Computed values

Formula & Space group & Functional & Static dielectric constant κ \\
\hline
rhombohedral CsIBr$_{2}$ & R-3m & PBEsol+D4 & 8.4 \\
KPtO6I & P312 & r2SCAN+D3(BJ)-ATM & 6.8 \\